According to GGA-PBE, the Hf3CoPd2Ge3(010) surface in Amm2, No. 38 (5.9 Å thick layer) has a N(E) within ~0.2 eV of EF of 0.774 states/eV per atom.